Computed values

stepped Mo(321) with one Mo atom at a depth of 2.3 Å replaced by Mn was studied in rev-vdW-DF2 (remark: this method missed its lab check on pure metals), where its substitution energy E_sub (references: gas-phase Mn atom, bulk solid Mo) equals -3.42 eV.
Ru in place of one Pd atom 3.9 Å below the Pd(100) surface was studied in RPBE on rescaled rev-vdW-DF2 geometries (remark: the same calculation in rev-vdW-DF2 missed its lab check on pure metals), where its ΔE_sub (Ru from Ru(s), Pd to Pd(s)) equals 0.49 eV.
Within rev-vdW-DF2, substitutional Sn at a top-layer Co site of the Co/Si-terminated CoSi2(110) surface (Sn relaxes off the site) (remark: this method missed its lab check on pure metals) is found to have a substitution energy (Sn taken from solid α-Sn, Co returned to ferromagnetic solid Co) of 0.43 eV and an energy of segregation from the corresponding site 3.8 Å deep to this site (negative if favorable) of -3.40 eV.
Sn in place of one Mo atom 1.5 Å below the Si-terminated Mo3Si(110) surface (Sn relaxes off the site) was studied in BEEF-vdW on rescaled rev-vdW-DF2 geometries (remark: the same calculation in rev-vdW-DF2 missed its lab check on pure metals), where its E_sub (Sn replacing Mo, solid α-Sn and solid Mo references) equals 1.30 eV and its energy of segregation from the corresponding site 4.1 Å deep to this site (negative if favorable) equals -1.61 eV.
Ge in place of one Si atom 4.6 Å below the Si-terminated NiSi2(111) surface was studied in rev-vdW-DF2 (remark: this method missed its lab check on pure metals), where its ΔE_sub (Ge from Ge(s), Si to Si(s)) equals 0.43 eV.
substitutional O on one Al site 4.0 Å below the Al-terminated Al3Ta(110) surface (O relaxes off the site) was studied in RPBE on rescaled rev-vdW-DF2 geometries (remark: the same calculation in rev-vdW-DF2 missed its lab check on pure metals), where its incorporation energy of O in place of Al (vs. gaseous H2O less H2 for O, crystalline Al for the removed atom) equals 2.37 eV.
Within r²SCAN+rVV10 on rescaled rev-vdW-DF2 geometries, P in place of one N atom 2.4 Å below the N-terminated ε-TaN(10-11) surface (remark: the same calculation in rev-vdW-DF2 missed its lab check on pure metals) is found to have a substitution energy (P taken from gaseous PH3 minus 3/2 H2, N returned to gaseous NH3 minus 3/2 H2) of 3.07 eV and an energy of segregation from the corresponding site 4.8 Å deep to this site (negative if favorable) of -0.20 eV.
W(110) with one top-layer W atom replaced by As was studied in RPBE on rescaled rev-vdW-DF2 geometries (remark: the same calculation in rev-vdW-DF2 missed its lab check on pure metals), where its substitutional incorporation energy (As source: gaseous AsH3 minus 3/2 H2, W sink: crystalline W) equals -1.48 eV and its energy of segregation from the corresponding site 4.4 Å deep to this site (negative if favorable) equals -2.84 eV.
substitutional Ru on one Al site 5.8 Å below the Al-terminated RuAl(100) surface was studied in rev-vdW-DF2 (remark: this method missed its lab check on pure metals; magnetic, but relaxed without spin), where its ΔE_sub (Ru from Ru(s), Al to Al(s)) equals 2.28 eV.
Within r²SCAN+rVV10 on rescaled rev-vdW-DF2 geometries, Ir(111) with one top-layer Ir atom replaced by Mo (remark: the same calculation in rev-vdW-DF2 missed its lab check on pure metals) is found to have a ΔE_sub (Mo from Mo(s), Ir to Ir(s)) of -0.89 eV and an energy of segregation from the corresponding site 4.4 Å deep to this site (negative if favorable) of 0.43 eV.
P in place of one N atom in the top plane of the TiN(100) surface (P relaxes off the site) was studied in rev-vdW-DF2 (remark: this method missed its lab check on pure metals), where its substitution energy (P taken from gaseous PH3 minus 3/2 H2, N returned to gaseous NH3 minus 3/2 H2) equals -0.19 eV and its energy of segregation from the corresponding site 4.3 Å deep to this site (negative if favorable) equals -3.64 eV.
Within BEEF-vdW on rescaled rev-vdW-DF2 geometries, substitutional Ti at the Ni site 1.7 Å below the Ni/Si-terminated NiSi(111) surface (axes b < a < c) (remark: the same calculation in rev-vdW-DF2 missed its lab check on pure metals) is found to have an E_f(Ti_Ni) vs. solid Ti and FM bulk Ni of 0.78 eV and an energy of segregation from the corresponding site 4.0 Å deep to this site (negative if favorable) of -0.27 eV.
Within BEEF-vdW on rescaled rev-vdW-DF2 geometries, N_Pt in PtSi(011) (Si-terminated, site depth 4.0 Å) (axes b < a < c, N relaxes off the site) (remark: the same calculation in rev-vdW-DF2 missed its lab check on pure metals) is found to have a substitutional incorporation energy (N source: gaseous NH3 minus 3/2 H2, Pt sink: crystalline Pt) of 2.16 eV.
As-substituted tetragonal WSi2(112) (Si-terminated, one Si → As, site depth 4.4 Å) was studied in r²SCAN+rVV10 on rescaled rev-vdW-DF2 geometries (remark: the same calculation in rev-vdW-DF2 missed its lab check on pure metals), where its substitutional incorporation energy (As source: gaseous AsH3 minus 3/2 H2, Si sink: crystalline Si) equals 0.14 eV.
Within BEEF-vdW on rescaled rev-vdW-DF2 geometries, Pt_Ta in TaSi2(10-12) (Si-terminated, site depth 3.3 Å) (remark: the same calculation in rev-vdW-DF2 missed its lab check on pure metals) is found to have a ΔE_sub (Pt from Pt(s), Ta to Ta(s)) of 1.28 eV and an energy of segregation from the corresponding site 4.2 Å deep to this site (negative if favorable) of -0.45 eV.
P in place of one Si atom 0.3 Å below the Si-terminated C49-TiSi2(021) surface (axes a < c < b) was studied in r²SCAN+rVV10 on rescaled rev-vdW-DF2 geometries (remark: the same calculation in rev-vdW-DF2 missed its lab check on pure metals; the real surface would probably be partly covered by its own adatoms), where its substitutional incorporation energy (P source: gaseous PH3 minus 3/2 H2, Si sink: crystalline Si) equals -1.17 eV and its energy of segregation from the corresponding site 5.1 Å deep to this site (negative if favorable) equals -0.89 eV.
Within RPBE on rescaled rev-vdW-DF2 geometries, Ti in place of one Rh atom 2.2 Å below the Rh(111) surface (remark: the same calculation in rev-vdW-DF2 missed its lab check on pure metals) is found to have a ΔE_sub (Ti from Ti(s), Rh to Rh(s)) of -2.87 eV and an energy of segregation from the corresponding site 4.3 Å deep to this site (negative if favorable) of -0.55 eV.
Within BEEF-vdW on rescaled rev-vdW-DF2 geometries, Hf in place of one Si atom 2.7 Å below the Si-terminated IrSi(011) surface (axes b < a < c) (remark: the same calculation in rev-vdW-DF2 missed its lab check on pure metals; a whole plane shifted sideways, so it may depend on the slab's size) is found to have a ΔE_sub (Hf from Hf(s), Si to Si(s)) of -0.14 eV.
the As_Ru defect 4.2 Å beneath the CsCl-type RuSi(110) surface with mixed Ru/Si termination was studied in r²SCAN+rVV10 on rescaled rev-vdW-DF2 geometries (remark: the same calculation in rev-vdW-DF2 missed its lab check on pure metals), where its substitutional incorporation energy (As source: gaseous AsH3 minus 3/2 H2, Ru sink: crystalline Ru) equals 4.43 eV.
Cu in place of one Rh atom 2.3 Å below the Al/Rh-terminated RhAl(110) surface was studied in BEEF-vdW on rescaled rev-vdW-DF2 geometries (remark: the same calculation in rev-vdW-DF2 missed its lab check on pure metals), where its ΔE_sub (Cu from Cu(s), Rh to Rh(s)) equals 1.64 eV and its energy of segregation from the corresponding site 4.3 Å deep to this site (negative if favorable) equals -0.38 eV.
substitutional Cu at the Al site 4.2 Å below the Al/Ni-terminated NiAl(110) surface was studied in RPBE on rescaled rev-vdW-DF2 geometries (remark: the same calculation in rev-vdW-DF2 missed its lab check on pure metals), where its ΔE_sub (Cu from Cu(s), Al to Al(s)) equals 1.05 eV.
Within BEEF-vdW on rescaled rev-vdW-DF2 geometries, Pt_Nb in NbSi2(10-12) (Si-terminated, site depth 0.7 Å) (remark: the same calculation in rev-vdW-DF2 missed its lab check on pure metals) is found to have a ΔE_sub (Pt from Pt(s), Nb to Nb(s)) of -0.02 eV and an energy of segregation from the corresponding site 4.1 Å deep to this site (negative if favorable) of -1.57 eV.
Within r²SCAN+rVV10 on rescaled rev-vdW-DF2 geometries, one P atom filling a monovacancy 3.6 Å beneath the Cu(100) surface (remark: the same calculation in rev-vdW-DF2 missed its lab check on pure metals) is found to have a substitutional incorporation energy (P source: gaseous PH3 minus 3/2 H2, Cu sink: crystalline Cu) of -0.05 eV and an energy of segregation from the corresponding site 5.4 Å deep to this site (negative if favorable) of 0.07 eV.
Cl_Ti in Al3Ti(110) (Al-terminated, site depth 4.0 Å) (Cl relaxes off the site) was studied in RPBE on rescaled rev-vdW-DF2 geometries (remark: the same calculation in rev-vdW-DF2 missed its lab check on pure metals), where its substitution energy of Cl for Ti (Cl referenced to gas-phase HCl minus ½ H2, Ti to solid Ti) equals 3.49 eV.
Within BEEF-vdW on rescaled rev-vdW-DF2 geometries, Ru in place of one Co atom in the top plane of the ferromagnetic Co(0001) surface (remark: the same calculation in rev-vdW-DF2 missed its lab check on pure metals) is found to have an E_f(Ru_Co) vs. solid Ru and FM bulk Co of 0.56 eV and an energy of segregation from the corresponding site 4.0 Å deep to this site (negative if favorable) of -0.14 eV.
Ti in place of one Al atom in the top plane of the Al-terminated θ-CuAl2(001) surface was studied in RPBE on rescaled rev-vdW-DF2 geometries (remark: the same calculation in rev-vdW-DF2 missed its lab check on pure metals), where its ΔE_sub (Ti from Ti(s), Al to Al(s)) equals 0.22 eV and its energy of segregation from the corresponding site 4.7 Å deep to this site (negative if favorable) equals 0.51 eV.
Within BEEF-vdW on rescaled rev-vdW-DF2 geometries, substitutional Br at the Al site 2.1 Å below the Al/Co-terminated CoAl(110) surface (remark: the same calculation in rev-vdW-DF2 missed its lab check on pure metals) is found to have a substitution energy of Br for Al (Br referenced to gas-phase HBr minus ½ H2, Al to solid Al) of 5.00 eV and an energy of segregation from the corresponding site 4.1 Å deep to this site (negative if favorable) of -0.75 eV.
Within rev-vdW-DF2, substitutional C on one Sc site 2.6 Å below the Sc-terminated ScSi(010) surface (axes c < a < b, C relaxes off the site) (remark: this method missed its lab check on pure metals; run without spin, though it may be magnetic; metastable, as the impurity lies lower away from the site) is found to have a substitutional defect formation energy (μ_C from gaseous CH4 minus 2 H2, μ_Sc from bulk solid Sc) of 5.61 eV.
Within r²SCAN+rVV10 on rescaled rev-vdW-DF2 geometries, substitutional Br on one Si site 5.3 Å below the Si-terminated ZrSi2(021) surface (axes c < a < b) (remark: the same calculation in rev-vdW-DF2 missed its lab check on pure metals) is found to have a substitution energy of Br for Si (Br referenced to gas-phase HBr minus ½ H2, Si to solid Si) of 1.80 eV.
Within rev-vdW-DF2, Al-terminated γ-TiAl(110) with one Al atom replaced by Ru at a depth of 2.7 Å (indices of the four-atom cell) (remark: this method missed its lab check on pure metals) is found to have a ΔE_sub (Ru from Ru(s), Al to Al(s)) of -0.16 eV and an energy of segregation from the corresponding site 5.5 Å deep to this site (negative if favorable) of 0.02 eV.
an Ag atom occupying an W site in amorphous W2N (mean over sites) was studied in RPBE on r²SCAN geometries (remark: not checked against measurements; a learned potential made the glass), where its site-substitution energy against elemental bulk Ag and W equals 1.40 eV.